First-principles data

We ran DFT-r2SCAN on the (001) surface of In3Rh6Fe (P21/m) and found that its surface energy σ is 1.65 J/m2. When lithium ytterbium oxide (LiYbO2) (I41/amd) is calculated with DFT-r2SCAN, the mass density is 7.35 g/cm3, the energy relative to competing phases is 14 meV per atom and the crystal binding energy relative to isolated atoms is 5.23 eV/atom. We ran DFT-r2SCAN on TiHf12N7 (R-3) and found that its mass density is 12.80 g/cm3, its crystal binding energy relative to isolated atoms is 7.08 eV/atom and its DOS at the Fermi level is 0.459 per eV per atom. We ran r2SCAN+rVV10 on pyrite-type MgSe2 (Pa-3) and found that its mass density is 4.53 g/cm3, its energy relative to competing phases is -22 meV per atom and its crystal binding energy relative to isolated atoms is 3.41 eV/atom. When the (010) surface of Y3SiS2 (Immm) is calculated with r2SCAN+rVV10, the surface energy σ is 0.94 J/m2. When the (101) surface of Cu3Se2 (P-421m) is calculated with DFT-r2SCAN, the work function φ is 5.25 eV. When MoZrN2 (P63/mmc) is calculated with DFT-r2SCAN, the shear modulus G is 124 GPa and the Young's modulus E is 326 GPa. When InSi3Bi (P21/m) is calculated with r2SCAN+rVV10, the mean atomic volume is 21.8 Å³ per atom. We ran DFT-r2SCAN on the (010) surface of Ce2Ba2O5 (Pbam) (remark: on (010), next to Ba, Ce and O) and found that its energy barrier for dissociating gaseous H2 on the surface (r²SCAN) is 0.37 eV, its r2SCAN energy of H2 fragments coadsorbed on neighboring sites is 0.20 eV and its energy of the H2 dissociation transition state with the r2SCAN functional is 0.37 eV. When F_i in wolframite-type scandium niobate (P2/c) is calculated with DFT-r2SCAN, the ΔV on adding one F atom is 0.6 Å^3 and the net spin moment change of the simulation cell after inserting one fluorine atom is 1 Bohr magnetons. We ran DFT-r2SCAN on Ni7Ca2 (R-3m) and found that its formation energy from the elements is -0.10 eV/atom. We ran DFT-r2SCAN on Bi4CsSe7 (C2/m) and found that its magnetization M is 0.00 μB/atom. We ran DFT-r2SCAN on Y3SnN2 (P63/mmc) and found that its formation energy from the elements is -1.54 eV/atom. We ran G₀W₀@r2SCAN on CuPt-ordered AlGaAs2 and found that its one-shot GW band gap is 1.98 eV. We ran the study of a defect (r2SCAN, against HSE06's band edges) on H_i in 2H-NbLiSe2 (P63/mmc) and found that its defect formation energy at mid-gap under the most favorable growth conditions is 1.36 eV. We ran DFT-r2SCAN on Ca5TiSn4B10O30 (P-1) and found that its shear modulus G is 64 GPa and its Young's modulus E is 165 GPa.